Calculated properties

* LaPt₂Zn₄(100) slab [P4₂/mnm], 11.3 Å thin film: GGA-PBEsol (remark: doubtful) electronic density of states near the Fermi level (within about 0.2 eV) 0.566 states/eV per atom